DFT results

formula & symmetry & theory & remark & alloy formation enthalpy from the C2/m parent compounds Pt₅Ge and Pt₅Si [meV per atom] \\
\hline
Pt10SiGe & P-1 & r2SCAN & doubtful: the cell and its end members may not have kept one structure & -2.715 \\